half-Heusler MnNiSb in F-43m; r²SCAN; shear modulus: 57 GPa; E-modulus: 145 GPa
Be1 Li1 Sb1 in P63mc; r²SCAN; net magnetic moment μ: 0.00 μ_B/atom
La3GdO in P4/mmm; r²SCAN; shear modulus: 25 GPa; E-modulus: 64 GPa
Al2 Au7 Mg1(100) in I4/mmm; r²SCAN; E_surf: 0.96 J/m^2